DFT results

formula & space group & case & method & remark & ΔP$_{min}$, lowest principal value of the transition-state elastic dipole tensor less the orientational average of the ground-state one (P > 0 for expansion) [eV] & intermediate principal value of the saddle-point elastic dipole tensor relative to the orientation-averaged ground state (positive = expansive) [eV] & largest eigenvalue of ΔP$_{ij}$ = P$_{ij}$(saddle) − ⟨P$_{ij}$(ground state)⟩ averaged over orientations (positive for lattice expansion) [eV] \\
\hline
monoclinic hafnium oxide & P2$_1$/c & vacancy-mediated N diffusion on the O sublattice, path: the lowest for long-range travel along one line, charge +1 & r2SCAN meta-GGA & a rival form or path lies close; not checked against measurements & -8.8 & -2.8 & 2.3 \\